## CuCaCl4 (I4/mcm)
DFT (PBEsol) results
ρ: 3.081 g/cc
average nearest-neighbor distance ⟨dNN⟩: 2.361 Å
unit-cell edge length a: 6.599 Å
unit-cell parameter c: 12.15 Å
average distance between Ca and its 8 nearest neighbours: 2.842 Å

## RbAg3Te2 (P-3m1), neutral H interstitial, 36-atom cell
r2SCAN+rVV10 results
net μ_spin per cell: 1 Bohr magnetons
largest atomic spin magnetic moment: 0.199 Bohr magnetons

## Ta5BGe3 (P63/mcm), neutral vacant Ge site, 36-site supercell
HSE12s results
mean density of states in a window of roughly ±0.4 eV centred on EF: 0.340 states/eV per atom

## TaTi2C2N (P-3m1)
WC results
computed band gap: 0.0 eV

## In3RuY2 (P63/mmc), neutral Ru interstitial, vs. pure elements, 36 atoms/cell
SG4 results
remark: doubtful: it includes the strain energy of another functional's geometry
energy of formation: 2.0 eV

## AgAu4 (I4/mmm), neutral Ag interstitial, in the silver-rich limit, using a cell of 25 atoms
hybrid DFT (HSE06) results
remark: doubtful: it includes the strain energy of another functional's geometry
energy of formation: 3.8 eV

## Li5NBr2(010) surface (Immm), film 14.9 angstroms in thickness
HISS results
ionization energy: 3.9 eV

## Ca5Ba4 (I4/mmm), substitutional Y on the Ba site, 1 out of 12
DFT (r2SCAN) results
substitution energy E_sub: 0.7 eV